With r2SCAN meta-GGA, we obtain for Br in an interstitial position (Br_i) in Ni2Si [Pnma, no. 62] (secondary low-energy Br kick-out site at Si, 10 Ni + 1 Si nearest neighbours, ejected Si relocated to an Ni site, distorted Ni sublattice, 0.19 Å off nearest ideal Si site) a minimum Br-Ni distance of 2.26 Å and a minimum Br-Si distance of 2.93 Å.